Computed values

F6FeK2Mg (C2/m, monoclinic)
functional: PET-OMat-S+D3(BJ) (machine-learned potential)
modulus of rigidity (Hill average): 30.12 GPa
modulus of elasticity (Hill average): 77.06 GPa
ν_H: 0.279
longitudinal sound velocity v_l (polycrystalline): 5.474 km s⁻¹
polycrystalline transverse sound velocity: 3.030 km s⁻¹
Debye temperature from elastic constants: 419.1 K

Al6AsN5 (Pm, monoclinic)
functional: PET-OMAD-S (machine-learned potential)
modulus of rigidity (Hill average): 91.42 GPa
modulus of elasticity (Hill average): 229.6 GPa